Formula  System  Method  Remark  Transition level ε(-/+) measured down from the CBM [eV]
F on O's site in amorphous InGaZnO4 (cooled at 3 K/ps)  at an O site originally bonded to Ga at 1.87 Å, Zn at 2.06 Å, In at 2.12 Å  HSE06 (relaxed in HSE06)  a learned potential made the glass; not checked against measurements; one site in one model; includes a lasting rearrangement of the glass  -0.74